[DFT-PBEsol] ordered Mg0.5Zn0.5Sc (110) (space group P4/mmm, no. 123), d_slab = 9.4 Å: mean density of states in a window of roughly ±0.2 eV centred on EF = 1.341 states/eV per atom
[PBE0-1/3] ordered In0.5Ga0.5BAs2 (space group P1, no. 1), neutral gallium on the indium site (GaIn), cell size N_atoms = 32: calculated largest energy gap near the Fermi level = 2.039 eV, calculated E_LUMO − E_HOMO = 2.039 eV